Computed values

MgPdF6 (R-3); r2SCAN; net magnetization 0.0 Bohr magnetons per atom
PdBeSi (F-43m); r2SCAN; calculated E_gap 0.0 eV